{"compound": "Si(100)-(2×1) with the dangling bond of every dimer atom saturated by one F", "system": "surface Si atom (bonded to F and 2 Si, and to O of the adsorbate; 1.4 Å below the adsorbate-free surface's top heavy atom) beside reacted hexafluoroacetylacetone (enol) (inserted into a surface Si-Si bond), coverage 0.85 per nm²", "method": "HSE06 ΔSCF on r2SCAN+rVV10 geometries", "remark": "its lab check passed, but had no case like this; other products may be lower", "EB(Si 2p3/2) (adsorbate-free surface E_vac = 0, calibrated to one experimental line) [eV]": 107.79, "Si 2p3/2 core-level shift with respect to the substrate line [eV]": 2.07}